Formula	Symmetry	Case	Functional	Remark	Result
Mo3VSe3Te5	P3m1	point defect v_{Se}^{0} (site 1 of 3), periodic cell with 36 atoms	r2SCAN+rVV10	-	electronic density of states near the Fermi level (within about 0.4 eV) 0.116 states/eV per atom; spin polarization around the Fermi energy 46.56 %; net magnetic moment of the simulation cell (spin only) 5.001 μB; highest spin magnetic moment among all atomic sites 1.922 μB
ScNi4Cu	F-43m	point defect Sc_{Cu}^{0}, 24-atom host supercell, chemical potentials taken from the elemental phases	TM	doubtful: it includes the strain energy of another functional's geometry	formation energy E_f -1.50 eV